crystal; symmetry; case; method; remark; E_surf [J/m²]
tetragonal HfAg₃(100) surface; P4/nmm; 6.4 Å film; hybrid DFT (HSE06); doubtful: it includes the strain energy of another functional's geometry; 1.32
Ta4VMn5; P4/mmm; (101) surface, 5.9 Å film; hybrid DFT (HSE06); doubtful: it includes the strain energy of another functional's geometry; 3.91